DFT results

We ran LDA on monoclinic Nb<sub>2</sub>TaSe<sub>6</sub>H<sub>3</sub> in Cm (remark: doubtful: it includes the strain energy of another functional's geometry) and found that its enthalpy of mixing ΔH<sub>mix</sub> from the R3m end members TaSe<sub>2</sub>H and NbSe<sub>2</sub>H is -0.815 meV/atom.